crystal	symmetry	case	functional	magnetic-ion share of the DOS at whichever edge of that gap has the smaller share [%]
LiVO₂	No. 141	double counting: following, kelvin: 600	PBEsol+DMFT at 600 K	0.0
CdRuBr6	C2	double counting: following, kelvin: 600	PBEsol+DMFT at 600 K	0.0
RhGe₃O₈	No. 65	double counting: following, kelvin: 600	PBEsol+DMFT at 600 K	57
double perovskite Sr₂NiTeO₆	No. 12	-	PBEsol+DMFT at 600 K	0.0
VOCl₂ (vanadium oxydichloride)	No. 44	double counting: following, kelvin: 600	PBEsol+DMFT at 600 K	78
Cs₂CrO₃	No. 63	double counting: following, kelvin: 600	PBEsol+DMFT at 600 K	66
NiWO₄ (nickel tungstate)	No. 13	-	PBEsol+DMFT at 600 K	12
La2MgFeO6	P21/c	double counting: following, kelvin: 600	PBEsol+DMFT at 600 K	41
KCrP₂S₇	No. 5	-	PBEsol+DMFT at 600 K	51
CsNiCl3-type rubidium cobalt trichloride	-	-	PBEsol+DMFT at 600 K	86
Ni₂PdBr₆	No. 12	double counting: following, kelvin: 600	PBEsol+DMFT at 600 K	34
Mg₂FeO₄	No. 15	double counting: following, kelvin: 600	PBEsol+DMFT at 600 K	42
CdCl2-type nickel iodide	No. 166	double counting: following, kelvin: 600	PBEsol+DMFT at 600 K	27
VCl₄ (vanadium tetrachloride)	No. 13	double counting: following, kelvin: 600	PBEsol+DMFT at 600 K	0.0
BaFeTeO₆	No. 20	-	PBEsol+DMFT at 600 K	40
CaNiCo3O8	R-3m	double counting: following, kelvin: 600	PBEsol+DMFT at 600 K	0.0
K₃Ba₃VAs₄	No. 186	double counting: following, kelvin: 600	PBEsol+DMFT at 600 K	0.0
NiMnSe₂	No. 164	double counting: following, kelvin: 600	PBEsol+DMFT at 600 K	0.0
Cs₂FeO₃	No. 63	double counting: following, kelvin: 600	PBEsol+DMFT at 600 K	0.0
Na₂TiCl₄	No. 55	-	PBEsol+DMFT at 600 K	92
Li₃Ni₂RuO₆	No. 12	double counting: following, kelvin: 600	PBEsol+DMFT at 600 K	53
K₃PdO₃	No. 2	double counting: following, kelvin: 600	PBEsol+DMFT at 600 K	0.0
Ba2Mn3As2O2	I4/mmm	double counting: following, kelvin: 600	PBEsol+DMFT at 600 K	28
MgFeMoO₄	No. 74	double counting: following, kelvin: 600	PBEsol+DMFT at 600 K	74